Simulation summary

crystal & space group & method & result \\
\hline
NaCu$_2$NbS$_4$ & Ama2, no. 40 & DFT-r2SCAN & net spin moment 0.00 Bohr magnetons per atom \\
wurtz-stannite Ag$_2$CdSiS$_4$ & - & DFT-r2SCAN & G 16 GPa; Young's modulus E 45 GPa \\
Tb$_3$P$_2$S & Immm, no. 71 & DFT-r2SCAN & λ$_{ep}$⟨(ħω)²⟩ in r²SCAN, including any correction for spin–orbit coupling 136 meV²; logarithmic average phonon frequency ω$_{log}$ 19.5 meV \\
ZnNiSi$_2$O$_6$ & C2/c, no. 15 & DFT-r2SCAN & G 62 GPa; Young's modulus E 157 GPa \\
strontium indate & Pnma, no. 62 & the Bethe-Salpeter equation (on r2SCAN's bands) & BSE-calculated electron–hole binding energy of the lowest-lying spin-singlet exciton 0.228 eV; energy difference ΔE between the first non-dark singlet state and the lowest singlet state 172 meV; energy separation from S$_1$ to the first bright excitonic state 190 meV \\
wurtzite-derived Mg2SbN3 & Cmc21 & Boltzmann equation in r2SCAN & relative coherence contribution to the lattice thermal conductivity at 300 K (BTE, r2SCAN) 0.36 %; ratio of κ$_L$ in the most conductive direction to that in the least conductive at 300 K (Boltzmann transport, r²SCAN) 1.25; lattice contribution to the thermal conductivity along the least conducting axis at 300 K, calculated by solving the BTE with the r²SCAN functional 38.33 W m⁻¹ K⁻¹; mean ratio of phonon line width to phonon frequency at 300 K (DFT-BTE, r2SCAN) 0.48 %; directionally averaged lattice contribution to the thermal conductivity at 300 K (DFT, r2SCAN) 41.7 W m⁻¹ K⁻¹ \\
TiSnO4 & Cmmm & DFT-HSE06 & calculated VBM–CBM gap 3.40 eV \\
Fe6Ge2B & P-62m & DFT-r2SCAN & bulk modulus B$_0$ 180 GPa \\
3C-silicon carbide & F$\bar{4}$3m, no. 216 & perturbation theory for phonon-assisted absorption (PBEsol, moved to HSE06's band edges) & phonon-assisted α(ħω = E$_g$ + 0.2 eV, T = 10 K) 5 per cm; phonon-assisted α for ħω just above E$_g$ 7 per cm \\
BaMgBiF & P4/nmm, no. 129 & r2SCAN+rVV10 & volume 26.4 Å³ per atom \\
Ca$_2$NiRhSn$_2$ & Pmc2$_1$, no. 26 & DFT-r2SCAN & formation energy -0.61 eV per atom \\
Ba3TaSb3O & Pnma & r2SCAN+rVV10 & bulk modulus B$_0$ 25 GPa \\